{"compound": "IrCu3Al6", "system": "(11-20) film, about 8 Å thick, with Co for the outermost Al", "method": "HISS", "remark": "doubtful", "work function φ [eV]": 4.40}
{"compound": "monoclinic Rb2Te5 (110) surface", "space_group": "C2/m", "system": "6.7 Å thick", "method": "hybrid DFT (HSE06)", "theoretical VBM–CBM gap [eV]": 1.76}
{"compound": "rhombohedral V4Cr (10-11) surface", "space_group": "R-3m", "system": "6.9 Å thick", "method": "hybrid DFT (HSE06)", "density of states within about 0.2 eV of the Fermi energy [states/eV per atom]": 0.799}
{"compound": "tetragonal Mn2FeB2", "space_group": "P4/mbm", "method": "MGGAC", "density of states within about 0.4 eV of the Fermi energy [states/eV per atom]": 0.479, "spin polarization near the Fermi level [%]": 27.21, "maximum local spin moment [μB]": 2.691}
{"compound": "tetragonal CoPt4", "space_group": "I4/mmm", "system": "neutral platinum on the cobalt site, in the cobalt-rich limit, using a cell of 25 atoms", "method": "DFT (PBEsol)", "energy of formation [eV]": 0.36}
{"compound": "filled skutterudite LaOs4As12", "system": "neutral arsenic on the osmium site, calculated in a cell of 34 atoms", "method": "optB88-vdW", "density of states within about 0.4 eV of the Fermi energy [states/eV per atom]": 0.210}
{"compound": "tetragonal ZrAg2 (100) surface", "space_group": "I4/mmm", "system": "8.8 Å thick", "method": "DFT (PBEsol)", "work function φ [eV]": 4.07}
{"compound": "cubic Gd2O3", "space_group": "Ia-3", "system": "vanadium-on-gadolinium substitution (site 2 of 2), 1 out of 16", "method": "DFT (PBEsol)", "total spin magnetic moment of the cell [μB]": 107, "maximum local spin moment [μB]": 6.779}
{"compound": "Hf4InC2Sb", "system": "(11-20) film, film thickness ~8 Å, plane indexed on the ordered lattice, Bi replacing the outermost Sb atoms", "method": "DFT (PBEsol)", "work function φ [eV]": 3.71}
{"compound": "ilmenite-type MgTiO3", "system": "molybdenum-on-titanium substitution, 1 out of 8", "method": "hybrid DFT (HSE06)", "theoretical max. energy gap near E_F [eV]": 2.766, "theoretical E_gap (HOMO-LUMO) [eV]": 1.819, "total spin magnetic moment of the cell [μB]": 2, "maximum local spin moment [μB]": 1.607, "measured": "undoped MgTiO3 (geikielite, R-3): band gap 3.7 eV"}
{"compound": "tetragonal LaRhPdP2 (100) surface", "space_group": "P4/nmm", "system": "4.2 Å thick", "method": "DFT (PBEsol)", "surface energy [J/m²]": 1.34}
{"compound": "Zn2Hg3SeTe4", "space_group": "C2", "method": "DFT (PBEsol)", "formation energy per atom [eV/atom]": -0.25}